Calculated properties

formula	case	theory	result
SiO<sub>2</sub>(101) surface in the α-cristobalite phase with a silanol number of 4.9 OH/nm² (single silanols)	etch step (*O)3Si(OCH3) + H2O(g) → (*O)2Si(OCH3)(OH) + *OH (H2O breaking the Si-O back bond), 1.63 nm² surface cell	r2SCAN+rVV10	Si-O distance at the transition state (a bond that the reaction forms) 1.81 Å; O-H distance at the transition state (a bond that the reaction forms) 1.06 Å; oxygen–hydrogen separation in the transition state for the bond that breaks 1.42 Å; silicon–oxygen separation in the transition state for the bond that breaks 1.86 Å; lower limit of the transition-state imaginary vibrational frequency 327 cm⁻¹
Si(111) surface with each topmost Si atom bonded to one H atom	etch step (*Si)SiI3 + H2O(g) → *SiH + SiI3(OH)(g) (H2O breaking the last Si-Si back bond), 1.15 nm² surface cell	r2SCAN+rVV10	Si-O distance at the transition state (a bond that the reaction forms) 1.79 Å; Si-H distance at the transition state (a bond that the reaction forms) 2.06 Å; oxygen–hydrogen separation in the transition state for the bond that breaks 1.04 Å; TS bond distance of the Si–Si bond cleaved in the reaction 3.24 Å; lower limit of the transition-state imaginary vibrational frequency 304 cm⁻¹